Calculated properties

According to r2SCAN + dilute-defect thermodynamics, niobium disilicide [P6_222] (0.2 at.% excess Si) (remark: this method missed its lab check on diffusion in compounds; a lower path may exist) has an effective activation energy for Nb-vacancy-mediated diffusion in the basal plane at 300 °C (formation + migration) of 4.95 eV, an Arrhenius activation energy of D⊥c for the Nb antisite-vacancy pair at 300 °C, including defect formation and migration of 11.13 eV, an Arrhenius activation energy of D⊥c for the Si antisite-vacancy pair at 300 °C, including defect formation and migration of 4.36 eV, a Q2V,eff (⟂ c, 300 °C), E_f,2V + Em,2V of 6.03 eV and a basal-plane apparent activation energy for diffusion by the Nb interstitial mechanism at 300 °C, formation plus migration of 9.30 eV.